HSE06@PBE run on tetragonal CsF2H, (100) surface, thickness t = 15.3 Å finished: calculated minimum direct band gap = 8.422 eV
r²SCAN run on CN2Ta3 (space group Amm2), (010) surface, thickness t = 9.2 Å finished: electron work function = 4.55 eV